First-principles data

monoclinic B₄P₄N₄Se₃ (C2/m)
functional: DFT (r2SCAN)
crystal density: 2.40 g cm⁻³
decomposition energy ΔE_d (compound minus competing phases): 17 meV atom⁻¹
cohesive energy of the solid: 5.10 eV/atom

hexagonal Be₂AlF₇ (beryllium aluminum fluoride) (P6₃/m)
functional: r2SCAN+rVV10
crystal density: 2.43 g cm⁻³
decomposition energy ΔE_d (compound minus competing phases): 16 meV atom⁻¹
cohesive energy of the solid: 5.43 eV/atom

KSr2Ca2Ta3S12 (I-42d)
functional: DFT (r2SCAN)
crystal density: 3.50 g cm⁻³
decomposition energy ΔE_d (compound minus competing phases): 59 meV atom⁻¹
cohesive energy of the solid: 5.04 eV/atom

orthorhombic Ba₂ZnAs₂ (barium zinc arsenide) (Ibam)
functional: DFT (r2SCAN)
crystal density: 5.29 g cm⁻³
decomposition energy ΔE_d (compound minus competing phases): -64 meV atom⁻¹
cohesive energy of the solid: 3.42 eV/atom

triclinic Li₃Ge₂Cl₇ (P1̄)
functional: r2SCAN+rVV10
crystal density: 2.60 g cm⁻³
decomposition energy ΔE_d (compound minus competing phases): 51 meV atom⁻¹
cohesive energy of the solid: 3.34 eV/atom

rhombohedral AcIF₂ (R3̄m)
functional: DFT (PBEsol)
crystal density: 6.82 g cm⁻³

pyrite-type RhTe₂
functional: r2SCAN+rVV10
crystal density: 8.78 g cm⁻³
decomposition energy ΔE_d (compound minus competing phases): 24 meV atom⁻¹
cohesive energy of the solid: 4.07 eV/atom
total DOS at the Fermi energy: 0.65 per eV per atom
experiment: density = 8.84 g/cm³ (pyrite, polycrystal)

InCr3O6 (R3)
functional: r2SCAN+U+rVV10
crystal density: 5.89 g cm⁻³

hexagonal AgNbS₂ (silver niobium sulfide) (P6₃/mmc)
functional: DFT (r2SCAN)
crystal density: 5.75 g cm⁻³
total DOS at the Fermi energy: 0.09 per eV per atom

RaPd3Ga2 (P6/mmm)
functional: DFT (r2SCAN)
crystal density: 9.59 g cm⁻³
cohesive energy of the solid: 3.95 eV/atom
total DOS at the Fermi energy: 0.241 per eV per atom

tetragonal Os-Ir-Pt-Be compound OsIr₃PtBe₃ (P4mm)
functional: DFT (PBEsol)
crystal density: 17.72 g cm⁻³
total DOS at the Fermi energy: 0.30 per eV per atom

rhombohedral Ti₄ON₃ (R3̄m)
functional: DFT (r2SCAN)
crystal density: 5.41 g cm⁻³
decomposition energy ΔE_d (compound minus competing phases): 30 meV atom⁻¹
cohesive energy of the solid: 6.62 eV/atom
total DOS at the Fermi energy: 0.42 per eV per atom

Cs4LuSc3O8 (P63/mmc)
functional: DFT (r2SCAN)
crystal density: 6.09 g cm⁻³
decomposition energy ΔE_d (compound minus competing phases): 96 meV atom⁻¹
cohesive energy of the solid: 5.43 eV/atom

Al(H2PO2)3 (R-3)
functional: DFT (r2SCAN)
crystal density: 2.14 g cm⁻³
decomposition energy ΔE_d (compound minus competing phases): 38 meV atom⁻¹
cohesive energy of the solid: 4.26 eV/atom

rhombohedral Ba₂CuAsF₂ (R3m)
functional: DFT (r2SCAN)
crystal density: 5.55 g cm⁻³
decomposition energy ΔE_d (compound minus competing phases): 54 meV atom⁻¹
cohesive energy of the solid: 4.59 eV/atom

orthorhombic CaLa₃Si₄ (calcium lanthanum silicide) (Amm2)
functional: DFT (r2SCAN)
crystal density: 4.66 g cm⁻³
decomposition energy ΔE_d (compound minus competing phases): 31 meV atom⁻¹
cohesive energy of the solid: 4.81 eV/atom
total DOS at the Fermi energy: 0.63 per eV per atom

Pt(CN)2 (Cm)
functional: DFT (r2SCAN)
crystal density: 4.33 g cm⁻³
decomposition energy ΔE_d (compound minus competing phases): 221 meV atom⁻¹
cohesive energy of the solid: 5.88 eV/atom

chalcopyrite LiInS2 (I-42d)
functional: DFT (r2SCAN)
crystal density: 3.37 g cm⁻³
decomposition energy ΔE_d (compound minus competing phases): -63 meV atom⁻¹
experiment: LiInS2 (Pna21): density = 3.44 g/cm³ (single crystal, annealed, rose-coloured)

monoclinic Rb₃AuPb₄H₂ (rubidium gold lead hydride) (Cm)
functional: r2SCAN+rVV10
crystal density: 6.50 g cm⁻³
decomposition energy ΔE_d (compound minus competing phases): 21 meV atom⁻¹
cohesive energy of the solid: 2.57 eV/atom

tetragonal Li₂CuUO₄ (lithium copper uranium oxide) (I4/mmm)
functional: r2SCAN+U
crystal density: 7.33 g cm⁻³
decomposition energy ΔE_d (compound minus competing phases): 117 meV atom⁻¹

In2TeSe2 (Cm)
functional: r2SCAN+rVV10
crystal density: 5.73 g cm⁻³
decomposition energy ΔE_d (compound minus competing phases): 10 meV atom⁻¹
cohesive energy of the solid: 3.22 eV/atom

SrC2-II (C2/c)
functional: DFT (r2SCAN)
crystal density: 3.21 g cm⁻³
cohesive energy of the solid: 5.82 eV/atom
experiment: SrC2 (I4/mmm): density = 3.19 g/cm³ (pycnometry)

monoclinic CsNaLi₃Cl₅ (cesium sodium lithium chloride) (Pm)
functional: DFT (r2SCAN)
crystal density: 2.40 g cm⁻³
decomposition energy ΔE_d (compound minus competing phases): 33 meV atom⁻¹
cohesive energy of the solid: 3.39 eV/atom

KBaInBr4 (Pnma)
functional: r2SCAN+rVV10
crystal density: 4.07 g cm⁻³
decomposition energy ΔE_d (compound minus competing phases): 56 meV atom⁻¹
cohesive energy of the solid: 3.49 eV/atom